First-principles data

## the reaction Ti(NH)I2* → TiI2* + NH* on N/Ti-terminated TiN(100)
r2SCAN+rVV10//rev-vdW-DF2 results
remark: the same calculation in rev-vdW-DF2 missed its lab check; the saddle has no imaginary mode on a rigid slab
forward barrier E$_a$,fwd, referenced to the adsorbed reactant: 2.52 eV

## gas-phase reaction [InH2Et]2 → 2 InH2Et
PBE0-D3(BJ) results
remark: not checked against measurements
dissociation enthalpy ΔH at 298 K: 106.9 kJ mol⁻¹
ΔS$_{rxn}$ at 298 K and 1 bar: 193 J/(mol K)

## iridium cluster (n = 2) on a bare MgO(100) substrate, unreacted with the surface
r2SCAN+rVV10 results
remark: this method missed its lab check
energy of the heaped or upright form less the flat-lying form: 0.11 eV

## complex between the products SiH$_2$N(CH$_3$)$_2$ and OH of the gas-phase SiH$_3$N(CH$_3$)$_2$ + O abstraction reaction, triplet
ωB97X-D3(BJ) results
Si–H distance (bond broken in the reaction): 2.88 angstrom
Mayer bond order of the reaction's scissile Si–H bond: 0.00
oxygen–hydrogen distance for the bond that the reaction forms: 0.99 angstrom
Mayer bond order (MBO) of the O–H bond created during the reaction: 0.95

## gas-phase dissociative electron attachment e⁻ + SiH3(OEt) → SiH2(OEt) + H⁻
CCSD(T)//ωB97X-D3(BJ) results
remark: not checked against measurements
thermochemical threshold E$_{th}$(0 K): 3.22 eV

## amorphous Si3N4 with 4.3 NH2 and 4.3 NH per nm², reaction N-H* + HfCp2Cl2 → N-Hf(C5H5)Cl2* + CpH (HfCp2Cl2 = dichlorobis(cyclopentadienyl)hafnium), 1.16 nm² cell
ωB97M-V//r2SCAN+rVV10 results
remark: r2SCAN+rVV10 missed its lab check on barriers; a higher saddle may lie on the way; its edge-sharing tetrahedra may be unusually reactive; one patch of a glass that a learned potential made; the adsorbed and transition states count from slightly different forms of the surface; the slab has a lower form
barrier height measured from the adsorbed state: 2.05 eV

## gaseous Mo(OH)2, name: dihydroxomolybdenum
r2SCAN-D4//ωB97X-D3(BJ) results
remark: the singlet is spin-contaminated, so the true gap may differ much
electronic energy of the S = 0 state relative to the S = 2 state: 0.84 eV

## the aqueous cleavage of the Ga-O bond of [Ga(OH)3-OSi(OH)3]⁻ (a cluster model of a silicate of Ga) by HF with H3O⁺, 3 further explicit waters, etchant at 1 mol/L, its parts already together, a path on which the metal first binds the new group
ωB97M-V/SMD//B3LYP-D4 results
remark: this method missed its lab check; the metal has fewer neighbors than in many solids, so may react far more easily than its film; the metal may hold too few waters; ωB97M-V's barriers on metals are below measured ones; forms with a further bridge, which can be much lower, were left out
in vacuo electronic energy contribution to the free energy of activation at 25 °C: 39.2 kJ mol⁻¹
continuum solvation contribution to the Gibbs energy of activation at 25 °C: -2.9 kJ mol⁻¹
zero-point energy contribution to the Gibbs free energy of activation at 25 °C: -7.1 kJ mol⁻¹
ΔH‡_thermal (25 °C, excl. ZPE): -0.5 kJ mol⁻¹
entropic contribution (−TΔS‡) to the Gibbs free energy of activation at 25 °C: -0.8 kJ mol⁻¹

## amorphous In-Ga-O with In:Ga = 1:2, O atom (neighbours Ga at 1.87 Å (which has 5 O), Ga at 1.95 Å (5 O), In at 2.11 Å (3 O); 3.83 Å from the defect) at an O vacancy holding one H (charge 0; as H on metal; the missing O was bonded to 1 In and 3 Ga; nearest metals Ga at 2.1 Å, In at 2.1 Å, Ga at 2.3 Å, Ga at 2.4 Å and Ga at 3.3 Å)
LAK on r2SCAN geometries results
remark: not checked against measurements; a learned potential made the glass; this form is never the stable one in HSE06
¹⁷O isotropic hfcc: -42.5 MHz
principal ¹⁷O hyperfine coupling constant of smallest magnitude: -32.7 MHz
intermediate-magnitude principal value of the ¹⁷O hyperfine tensor: -32.9 MHz
principal ¹⁷O HFCC (largest in magnitude): -61.8 MHz

## aqueous conversion of [MoF(OH)5]²⁻ (octahedral, triplet) to [MoOF(OH)3]²⁻ (trigonal bipyramidal, singlet), balanced by liquid water
LC-ωPBE-D3(BJ)/SMD//B3LYP-D4 with no outer waters results
remark: not checked against measurements
standard Gibbs energy difference (products − reactants) at 25 °C: 35.2 kJ mol⁻¹

## SiH$_2$I$_2$ adsorbed on a bare RuAl(110) slab, coverage 1.00 per nm², intact
r2SCAN+rVV10 results
remark: this method missed its lab check; at best metastable, as a reacted form is lower in r2SCAN+rVV10
E$_{ad}$ (negative values indicate attraction to the surface): -1.69 eV

## Si–O bond cleavage in Si(OH)$_3$-OSi(OH)$_3$ (a cluster model of SiO$_2$) by HF$_2$⁻ in aqueous solution, 3 further explicit waters, etchant at 1 mol/L, associative path
ωB97M-V/SMD//B3LYP-D4 results
remark: this method missed its lab check
relative free energy of the product complex (PC) at 25 °C, with the sum of the isolated reactants set to zero: -3.3 kJ mol⁻¹

## solid Rh(C7H9O2)3 (C7H9O2 has SMILES CC(=O)C1=C([O-])CCC1), molecular crystal, space group P21/c, 4 formula units per primitive cell, hypothetical packing copied from the Al analogue
rev-vdW-DF2 results
density: 1.671 g/cm3
unique-axis cell parameter: 15.504 angstrom

## alpha-quartz SiO2 [P3221], Al on Si's site next to B on Si's site, charge -1, spin 1/2, about C1 symmetry, nucleus: Al with 4 O at 1.70 to 1.84 Å, part of the defect, 1.84 Å from the atom with the most spin
HSE results
remark: HSE06, which gave the structure, may spread the hole too far; the isotropic part lacks core polarization
principal ²⁷Al hyperfine coupling of smallest magnitude: -22.0 MHz
²⁷Al principal hyperfine constant A$_{ii}$ (middle in magnitude): -25.3 MHz
principal ²⁷Al hyperfine coupling of largest magnitude: -25.5 MHz

## wurtzite AlN [P63mc], interstitial H, net spin 1 μB at charge 0 and 0 μB at charge -1
HISS results
remark: one charge is never the lowest (negative U); such barriers missed their lab check, and real ones can be far lower
height of the crossing point above the initial-state minimum in the configuration coordinate diagram, electron capture at q = 0: 0.82 eV
activation barrier for capture of an electron at charge 0, Marcus model: 0.93 eV
classical hole capture barrier at charge -1 from the configuration coordinate diagram: 0.63 eV
hole capture barrier from Marcus theory (initial charge state -1): 0.29 eV

## a-Si$_2$N$_2$O with NH$_2$, OH and NH surface densities of 1.7, 3.4 and 3.4 nm⁻², reaction O-H* + GeCl4 → O-GeCl3* + HCl, 1.18 nm² cell, gas at 10 Pa
transition-state theory on optB88-vdW//r2SCAN+rVV10 results
remark: r2SCAN+rVV10 missed its lab check on sticking probabilities; includes a surface proton's move; its edge-sharing tetrahedra may be unusually reactive; one patch of a glass that a learned potential made; the slab has a lower form; with estimated vibrations
log10(k/s⁻¹) from the adsorbed state at 250 °C: 6.4